| Crystal | System | Method | Enthalpy of mixing from the two-dimensional end members TaMoTe4 and TaMoSe4 of the same structure type [meV per atom] |
|---|---|---|---|
| TaMoTeSe3 | sheet | DFT-PBEsol | -4.246 |